Computed values

According to scalar-relativistic MP2, a single gas-phase pair of neutral He and Nb atoms (lowest-energy state found, zero impact parameter, as a function of c.m. collision energy) (remark: not checked against measurements) has a turning-point distance for a collision energy of 1 eV of 1.604 angstrom, a turning-point distance for a collision energy of 3 eV of 1.399 angstrom, a turning-point distance for a collision energy of 10 eV of 1.153 angstrom, a turning-point distance for a collision energy of 30 eV of 0.904 angstrom, a turning-point distance for a collision energy of 100 eV of 0.639 angstrom and a turning-point distance for a collision energy of 300 eV of 0.4422 angstrom. According to scalar-relativistic MP2, a single gas-phase pair of neutral Xe and Bi atoms (lowest-energy state found, zero impact parameter, as a function of c.m. collision energy) (remark: not checked against measurements) has a turning-point distance for a collision energy of 300 eV of 1.071 angstrom. According to scalar-relativistic ωB97M-V, a single gas-phase pair of neutral Sr and In atoms (lowest-energy state found, zero impact parameter, as a function of c.m. collision energy) (remark: not checked against measurements) has a turning-point distance for a collision energy of 1 eV of 2.571 angstrom, a turning-point distance for a collision energy of 3 eV of 2.250 angstrom, a turning-point distance for a collision energy of 10 eV of 1.877 angstrom, a turning-point distance for a collision energy of 30 eV of 1.539 angstrom, a turning-point distance for a collision energy of 100 eV of 1.200 angstrom and a turning-point distance for a collision energy of 300 eV of 0.933 angstrom. At the scalar-relativistic LDA level, a single gas-phase pair of neutral Si and Zr atoms (lowest-energy state found, zero impact parameter, as a function of c.m. collision energy) (remark: not checked against measurements) shows a turning-point distance for a collision energy of 1 eV of 1.713 angstrom, a turning-point distance for a collision energy of 3 eV of 1.648 angstrom, a turning-point distance for a collision energy of 10 eV of 1.488 angstrom, a turning-point distance for a collision energy of 30 eV of 1.279 angstrom, a turning-point distance for a collision energy of 100 eV of 1.015 angstrom and a turning-point distance for a collision energy of 300 eV of 0.751 angstrom. At the scalar-relativistic LDA level, a single gas-phase pair of neutral Al and W atoms (lowest-energy state found, zero impact parameter, as a function of c.m. collision energy) (remark: not checked against measurements; lacks spin-orbit coupling, which matters here) shows a turning-point distance for a collision energy of 1 eV of 1.847 angstrom, a turning-point distance for a collision energy of 3 eV of 1.740 angstrom, a turning-point distance for a collision energy of 10 eV of 1.531 angstrom, a turning-point distance for a collision energy of 30 eV of 1.291 angstrom and a turning-point distance for a collision energy of 100 eV of 1.024 angstrom. At the scalar-relativistic LDA level, a single gas-phase pair of neutral Na and Zr atoms (lowest-energy state found, zero impact parameter, as a function of c.m. collision energy) (remark: not checked against measurements) shows a turning-point distance for a collision energy of 1 eV of 2.040 angstrom, a turning-point distance for a collision energy of 3 eV of 1.817 angstrom, a turning-point distance for a collision energy of 10 eV of 1.528 angstrom, a turning-point distance for a collision energy of 30 eV of 1.257 angstrom, a turning-point distance for a collision energy of 100 eV of 0.942 angstrom and a turning-point distance for a collision energy of 300 eV of 0.696 angstrom. At the scalar-relativistic PBE0 level, a single gas-phase pair of neutral O and K atoms (lowest-energy state found, zero impact parameter, as a function of c.m. collision energy) (remark: not checked against measurements) shows a turning-point distance for a collision energy of 1 eV of 1.501 angstrom, a turning-point distance for a collision energy of 3 eV of 1.394 angstrom, a turning-point distance for a collision energy of 10 eV of 1.178 angstrom, a turning-point distance for a collision energy of 30 eV of 0.963 angstrom, a turning-point distance for a collision energy of 100 eV of 0.748 angstrom and a turning-point distance for a collision energy of 300 eV of 0.559 angstrom. At the scalar-relativistic LDA level, a single gas-phase pair of neutral As and Cs atoms (lowest-energy state found, zero impact parameter, as a function of c.m. collision energy) (remark: not checked against measurements) shows a turning-point distance for a collision energy of 1 eV of 2.133 angstrom, a turning-point distance for a collision energy of 3 eV of 1.986 angstrom, a turning-point distance for a collision energy of 10 eV of 1.753 angstrom, a turning-point distance for a collision energy of 30 eV of 1.498 angstrom, a turning-point distance for a collision energy of 100 eV of 1.191 angstrom and a turning-point distance for a collision energy of 300 eV of 0.921 angstrom. At the scalar-relativistic Hartree-Fock level, a single gas-phase pair of neutral F and Xe atoms (lowest-energy state found, zero impact parameter, as a function of c.m. collision energy) (remark: not checked against measurements) shows a turning-point distance for a collision energy of 3000 eV of 0.3243 angstrom. At the scalar-relativistic r2SCAN level, an isolated pair of neutral B and F atoms (lowest electronic state found, head-on collision, by centre-of-mass energy) (remark: not checked against measurements) shows a turning-point distance for a collision energy of 1000 eV of 0.2101 angstrom and a turning-point distance for a collision energy of 3000 eV of 0.1129 angstrom. At the scalar-relativistic MP2 level, a single gas-phase pair of neutral Fe and Au atoms (lowest-energy state found, zero impact parameter, as a function of c.m. collision energy) (remark: not checked against measurements) shows a turning-point distance for a collision energy of 1 eV of 1.871 angstrom, a turning-point distance for a collision energy of 3 eV of 1.778 angstrom, a turning-point distance for a collision energy of 10 eV of 1.597 angstrom, a turning-point distance for a collision energy of 30 eV of 1.368 angstrom and a turning-point distance for a collision energy of 100 eV of 1.097 angstrom. According to scalar-relativistic r2SCAN, a single gas-phase pair of neutral Ar and Mn atoms (lowest-energy state found, zero impact parameter, as a function of c.m. collision energy) (remark: not checked against measurements) has a turning-point distance for a collision energy of 1 eV of 2.230 angstrom, a turning-point distance for a collision energy of 3 eV of 1.858 angstrom, a turning-point distance for a collision energy of 10 eV of 1.528 angstrom, a turning-point distance for a collision energy of 30 eV of 1.227 angstrom, a turning-point distance for a collision energy of 100 eV of 0.921 angstrom and a turning-point distance for a collision energy of 300 eV of 0.699 angstrom. At the scalar-relativistic MP2 level, an isolated pair of neutral Cr and Y atoms (lowest electronic state found, head-on collision, by centre-of-mass energy) (remark: not checked against measurements; far from CCSD(T), as second order isn't enough) shows a turning-point distance for a collision energy of 10 eV of 1.419 angstrom and a turning-point distance for a collision energy of 30 eV of 1.245 angstrom. At the scalar-relativistic MP2 level, a single gas-phase pair of neutral F and K atoms (lowest-energy state found, zero impact parameter, as a function of c.m. collision energy) (remark: not checked against measurements) shows a turning-point distance for a collision energy of 1000 eV of 0.366 angstrom and a turning-point distance for a collision energy of 3000 eV of 0.2243 angstrom. At the scalar-relativistic CCSD(T) level, a single gas-phase pair of neutral Mn and La atoms (lowest-energy state found, zero impact parameter, as a function of c.m. collision energy) (remark: not checked against measurements; less sure, as one determinant describes the pair poorly) shows a turning-point distance for a collision energy of 1 eV of 1.921 angstrom and a turning-point distance for a collision energy of 3 eV of 1.744 angstrom. According to scalar-relativistic MP2, a single gas-phase pair of neutral Hg and Tl atoms (lowest-energy state found, zero impact parameter, as a function of c.m. collision energy) (remark: not checked against measurements; lacks spin-orbit coupling, which matters here) has a turning-point distance for a collision energy of 1 eV of 2.317 angstrom, a turning-point distance for a collision energy of 3 eV of 2.124 angstrom, a turning-point distance for a collision energy of 10 eV of 1.870 angstrom, a turning-point distance for a collision energy of 30 eV of 1.619 angstrom and a turning-point distance for a collision energy of 100 eV of 1.333 angstrom.